DFT results

Task: estimate the rev-vdW-DF2 result for HI on F/Mo(110) at an F precoverage of 10.7 atoms/nm² (1.12 nm² of surface per periodic cell) (remark: an adsorbed state may be short-lived; the layer has a lower arrangement that the search missed).
Answer: nearest-neighbour I_ads–Mo_surf distance 2.98 Å and intramolecular I–H bond length of the adsorbed species 1.64 Å